Simulation summary

At the detailed balance with unit sticking on RPBE//rev-vdW-DF2 level, adsorbed CH$_{2}$CHNCH$_{2}$ on Al-terminated NiAl(100) (remark: the same calculation in rev-vdW-DF2 missed its lab check on binding energies) shows a desorption rate constant at 200 °C, log10(k/s⁻¹) of -5.9, a desorption rate constant at 300 °C, log10(k/s⁻¹) of -1.6 and a desorption rate constant at 400 °C, log10(k/s⁻¹) of 1.4.

At the detailed balance with unit sticking on RPBE//rev-vdW-DF2 level, AlCl3 surface species on a Ni2Al3(10-11) slab with aluminum termination (remark: the same calculation in rev-vdW-DF2 missed its lab check on binding energies) shows a desorption rate constant at 200 °C, log10(k/s⁻¹) of -2.1, a desorption rate constant at 300 °C, log10(k/s⁻¹) of 1.0 and a desorption rate constant at 400 °C, log10(k/s⁻¹) of 3.2.

At the detailed balance with unit sticking on RPBE//rev-vdW-DF2 level, Rh(100) with adsorbed BHCl$_{2}$ (remark: the same calculation in rev-vdW-DF2 missed its lab check on binding energies) shows a desorption rate constant at 200 °C, log10(k/s⁻¹) of 6.9, a desorption rate constant at 300 °C, log10(k/s⁻¹) of 8.6 and a desorption rate constant at 400 °C, log10(k/s⁻¹) of 9.7.

At the detailed balance with unit sticking on optB88-vdW//rev-vdW-DF2 level, Co(tmeda)Cl2 adsorbed on Co/Si-terminated CoSi2(110) (tmeda: tetramethylethylenediamine) (remark: the same calculation in rev-vdW-DF2 missed its lab check on binding energies; some starts fell apart, so it may be short-lived) shows a desorption rate constant at 200 °C, log10(k/s⁻¹) of -5.0, a desorption rate constant at 300 °C, log10(k/s⁻¹) of -0.6 and a desorption rate constant at 400 °C, log10(k/s⁻¹) of 2.4.

According to detailed balance with unit sticking on RPBE//rev-vdW-DF2, CHCNH$_{2}$* on Al/Cu-terminated η2-CuAl(001), Miller indices in the b < c < a setting (remark: the same calculation in rev-vdW-DF2 missed its lab check on binding energies) has a desorption rate constant at 200 °C, log10(k/s⁻¹) of -1.9, a desorption rate constant at 300 °C, log10(k/s⁻¹) of 1.6 and a desorption rate constant at 400 °C, log10(k/s⁻¹) of 4.0.

At the detailed balance with unit sticking on r²SCAN+rVV10//rev-vdW-DF2 level, c-C(CO)CHCHCHCH/Pt(111) (remark: the same calculation in rev-vdW-DF2 missed its lab check on binding energies) shows a desorption rate constant at 200 °C, log10(k/s⁻¹) of -20.4, a desorption rate constant at 300 °C, log10(k/s⁻¹) of -13.4 and a desorption rate constant at 400 °C, log10(k/s⁻¹) of -8.6.

According to detailed balance with unit sticking on rev-vdW-DF2, the SiBr$_{3}$N(CH$_{3}$)$_{2}$ adsorbate on a Si/Ti-terminated (131) slab of C54-type TiSi$_{2}$ (bulk axes a < b < c) (remark: this method missed its lab check on binding energies; some starts fell apart, so it may be short-lived) has a desorption rate constant at 200 °C, log10(k/s⁻¹) of 4.1, a desorption rate constant at 300 °C, log10(k/s⁻¹) of 6.4 and a desorption rate constant at 400 °C, log10(k/s⁻¹) of 8.0.

According to detailed balance with unit sticking on rev-vdW-DF2, SiBrI$_{3}$ adsorbed on the (110) facet of tetragonal-phase MoSi$_{2}$ terminated by molybdenum and silicon (remark: this method missed its lab check on binding energies) has a desorption rate constant at 200 °C, log10(k/s⁻¹) of -15.7, a desorption rate constant at 300 °C, log10(k/s⁻¹) of -9.9 and a desorption rate constant at 400 °C, log10(k/s⁻¹) of -6.0.

According to detailed balance with unit sticking on rev-vdW-DF2, CpH adsorbed on Al-terminated D023-ZrAl3(110) (remark: this method missed its lab check on binding energies) has a desorption rate constant at 200 °C, log10(k/s⁻¹) of 5.3, a desorption rate constant at 300 °C, log10(k/s⁻¹) of 7.4 and a desorption rate constant at 400 °C, log10(k/s⁻¹) of 8.8.

At the detailed balance with unit sticking on RPBE//rev-vdW-DF2 level, IrCp(CO)2 adsorbed on Ir(100) (remark: the same calculation in rev-vdW-DF2 missed its lab check on binding energies; an adsorbate's ring lies on the surface, and has nearly left its metal) shows a desorption rate constant at 200 °C, log10(k/s⁻¹) of -7.4, a desorption rate constant at 300 °C, log10(k/s⁻¹) of -2.8 and a desorption rate constant at 400 °C, log10(k/s⁻¹) of 0.4.

At the detailed balance with unit sticking on rev-vdW-DF2 level, AlCpCl2 adsorbed on Al/Ru-terminated RuAl(110) (remark: this method missed its lab check on binding energies; an adsorbate's ring lies on the surface, and has nearly left its metal) shows a desorption rate constant at 200 °C, log10(k/s⁻¹) of -17.6, a desorption rate constant at 300 °C, log10(k/s⁻¹) of -11.2 and a desorption rate constant at 400 °C, log10(k/s⁻¹) of -6.8.

At the detailed balance with unit sticking on rev-vdW-DF2 level, Hacac adsorbed on Ni/Si-terminated NiSi(010) (axes b < a < c) (Hacac: acetylacetone (enol)) (remark: this method missed its lab check on binding energies) shows a desorption rate constant at 200 °C, log10(k/s⁻¹) of -3.8, a desorption rate constant at 300 °C, log10(k/s⁻¹) of 0.3 and a desorption rate constant at 400 °C, log10(k/s⁻¹) of 3.2.

According to detailed balance with unit sticking on optB88-vdW//rev-vdW-DF2, CuI adsorbed on Al/Cu-terminated θ-CuAl2(101) (remark: the same calculation in rev-vdW-DF2 missed its lab check on binding energies) has a desorption rate constant at 200 °C, log10(k/s⁻¹) of -17.8, a desorption rate constant at 300 °C, log10(k/s⁻¹) of -12.0 and a desorption rate constant at 400 °C, log10(k/s⁻¹) of -7.9.

According to detailed balance with unit sticking on rev-vdW-DF2, MoO2(acac)2 adsorbed on Mo(111) (acac: acetylacetonate) (remark: this method missed its lab check on binding energies; some starts fell apart, so it may be short-lived) has a desorption rate constant at 200 °C, log10(k/s⁻¹) of -52.7, a desorption rate constant at 300 °C, log10(k/s⁻¹) of -39.5 and a desorption rate constant at 400 °C, log10(k/s⁻¹) of -30.3.